PBEsol gives Ir₃Zr in Pm-3m (in the unit cell of TiIr₃) a bulk modulus B of 427 GPa. PBEsol gives AgAl₅Ta₂ in P4/mmm a near-Fermi-level density of states (DOS, window half-width ≈ 0.2 eV) of 0.579 states/eV per atom, a Hill-averaged shear modulus GH of 74.43 GPa, a Young's modulus (Voigt–Reuss–Hill average) of 189.0 GPa, a C11 of 201.8 GPa, a C12 of 130.7 GPa and a C13 of 87.09 GPa.